{"formula": "Ga3In2P3S3", "sg": "Pmm2", "xc": "r²SCAN", "total magnetic moment per atom [μB/atom]": 0.00}